1. quaternary Heusler CrFeCoAl: r2SCAN ΔH_f -0.11 eV per atom
2. Sc7Sb (Fm-3m): r2SCAN d(log moment)/d(log volume) 0.25, bulk modulus 60.5 GPa
3. CoPtBe2 (Fm-3m): r2SCAN closest Co–Be contact distance 2.35 angstrom, closest Pt–Be contact distance 2.35 angstrom
4. Rb2NaPuOF5 (I4mm): r2SCAN electron effective mass for density of states calculations 20 m_0, N_c at 300 K 2.2e+21 per cm³, energy difference from the first conduction band to the next with the same spin 0.20 eV, spin splitting between the conduction band edges 1.27 eV, valence-band density-of-states effective mass 29 m_0, effective valence band density of states (300 K) 3.8e+21 per cm³
5. CaY2Au6 (P6/mmm): r2SCAN G 13.0 GPa, E 37.3 GPa, Poisson's ratio 0.43, calculated density 11.8 g/cc, bulk modulus 77.2 GPa, A_U 6.9
6. Rb2CuCr4O14·2H2O (P-1): r2SCAN+U ΔH_f -1.57 eV per atom
7. Sr2VF7 (P21/c): r2SCAN+U average volume per atom 13.2 Å³ per atom
8. CaRhIn2 (Cmcm): r2SCAN second-order elastic constant C11 95.6 GPa, second-order elastic constant C12 51.5 GPa, second-order elastic constant C13 82.0 GPa, second-order elastic constant C22 90.2 GPa, second-order elastic constant C23 47.0 GPa, second-order elastic constant C33 101 GPa
9. HfNH (F-43m): r2SCAN computed band gap 2.40 eV
10. C10H7Br3N2O (P-1): r2SCAN+rVV10 E_hull 366 meV/atom, cohesive energy (E_coh) 4.80 eV per atom, calculated density 2.40 g/cc
11. Ti2V2Mo3 (R-3m): r2SCAN interband part of Im ε(ω) at a photon energy of 3 eV 21, interband part of Im ε(ω) at a photon energy of 5 eV 13
12. RaOsO3 (P63/mmc): r2SCAN density of states at the Fermi level with spin-orbit coupling 0.22 per eV per atom
13. Mg2Cu2Zn (C2/c): r2SCAN bare conduction-electron plasma energy E_p 6.33 eV, minimum unscreened plasma energy over polarizations 5.61 eV, first (lowest) plasmon energy 11.50 eV, negative of the ratio of the real to the imaginary part of the permittivity at 633 nm 1.4, total solar absorptance of an opaque surface 21 %, luminous transmittance T_lum for a 10 nm thin film 23 %
14. In2HfI2Br4 (C2/m): r2SCAN+rVV10 computed smallest direct gap including spin–orbit coupling (SOC) 2.51 eV
15. EuIrGe2 (Cmcm): r2SCAN bulk modulus B_0 100 GPa
16. Ni2PtCu (I4/mmm): r2SCAN magnetization M 0.43 μB per atom
17. MnCrS4 (P2/m): r2SCAN+rVV10 average QTAIM charge of Mn 1.32 e, average QTAIM charge of Cr 1.39 e, average QTAIM charge of S -0.68 e
18. V2Ni3Pt4 (C2/m): r2SCAN average QTAIM charge of V 1.35 e, average QTAIM charge of Ni 0.05 e, average QTAIM charge of Pt -0.72 e
19. Fe2Ni3Pd2 (C2/m): HSE06 computed band gap 0.00 eV
20. MnPtZn (Imm2): r2SCAN closest Mn–Zn contact distance 2.69 angstrom, closest Mn–Pt contact distance 2.70 angstrom
21. HfAu6Zn6 (P6/mmm): r2SCAN G 38.5 GPa, E 104 GPa, Poisson's ratio 0.35, calculated density 13.9 g/cc, bulk modulus 117 GPa, A_U 0.58
22. Li5Cu3O6 (P1): r2SCAN electron effective mass for density of states calculations 2.9 m_0, N_c at 300 K 1.2e+20 per cm³, energy difference from the first conduction band to the next with the same spin 0.32 eV, valence-band hole effective mass 11 m_0, valence-band density-of-states effective mass 12 m_0, effective valence band density of states (300 K) 1.1e+21 per cm³
23. Sr3BiO6 (R-3): r2SCAN average volume per atom 16.5 Å³ per atom
24. ZrTi2Ni2Pd2As4 (Pm): r2SCAN average volume per atom 16.2 Å³ per atom
25. Cs3ThU2O9 (P3m1): r2SCAN+U shifted to the HSE06 gap lowest photon energy with direct absorption coefficient α_dir ≥ 1 μm⁻¹ 4.45 eV, computed onset–gap separation (E_onset − E_gap) 1.46 eV, lowest photon energy with direct absorption coefficient α_dir ≥ 10 μm⁻¹ 4.55 eV, direct optical absorption coefficient α at λ = 589 nm 0.00 per μm, ideal solar cell efficiency for a 0.5 μm thick absorber with direct absorption only 0.1 %
26. La2Cu4AuGa3 (P-4m2): r2SCAN density of states at the Fermi level with spin-orbit coupling 0.57 per eV per atom
27. La2FePt3As4 (P-4m2): r2SCAN average volume per atom 19.5 Å³ per atom
28. TlAl(CO3)2 (R-3): r2SCAN ΔH_f -1.85 eV per atom
29. MnPt6Al (P4/mmm): r2SCAN volume-normalised absorption cross-section of a small spherical particle in water over 400–700 nm 11 μm²/μm³, volume-normalised absorption cross-section of a small spherical particle in water over 700–1350 nm 4.7 μm²/μm³
30. La2MgZn4Ga3 (P-4m2): r2SCAN (remark: metallic, and in good metals electrons carry most of the heat) Pugh ratio (K/G) 1.47, longitudinal acoustic velocity 4.66 km s⁻¹, transverse elastic wave velocity v_t 2.78 km s⁻¹, mean sound velocity v_m 3.08 km s⁻¹, Debye temperature 337 K, minimum phonon thermal conductivity 0.77 W/m·K
31. Sr2Pt3GaSn4 (P-4m2): r2SCAN average QTAIM charge of Sr 1.43 e, average QTAIM charge of Pt -1.38 e, average QTAIM charge of Ga -0.09 e, average QTAIM charge of Sn 0.34 e
32. Ir3Sn4 (R-3m): r2SCAN wavelength at the reflectance minimum 440 nm, dip reflectivity R_dip 42 %